Simulation summary

1. monoclinic CrAsS4 in C2/m, monoclinic, initial structure: C2: PBEsol+SOC (remark: doubtful: it includes the strain energy of another functional's geometry) energy relative to the C2/m (form 1) structure 0.020 meV/atom